S substituting for Mo at the coincidence interface of tetragonal MoSi2(110) with β-Si3N4(0001), one solute atom per 0.53 nm², matched at 3:1 surface cells, rotated by 29.9°, Si3N4 strained by 3.1% and 2.8% by r2SCAN (remark: not checked against measurements; an idealized interface, with no sites tried inside the Si3N4; the fracture surfaces are metastable; includes a transfer of charge that parted faces wouldn't have) → ΔE_seg (substitutional site in bulk MoSi2 → Si3N4 fracture surface, < 0 if bound) -4.53 eV